Computed values

Task: estimate the transition-state theory on r2SCAN+rVV10 result for the reaction Si-H* + MgCp2 → Si-Mg(C5H5)* + CpH (ligand exchange on a hydrogen-ended surface) on Si(100)-(2×1):H, one H per surface dimer atom (periodic surface cell, 1.18 nm²) (remark: not checked against measurements).
Answer: log10 k$_{ads}$→TS (k in s⁻¹) at 100 °C -4.6, log10 k$_{ads}$→TS (k in s⁻¹) at 200 °C -0.9, log10 k$_{ads}$→TS (k in s⁻¹) at 300 °C 1.5 and log10 k$_{ads}$→TS (k in s⁻¹) at 400 °C 3.2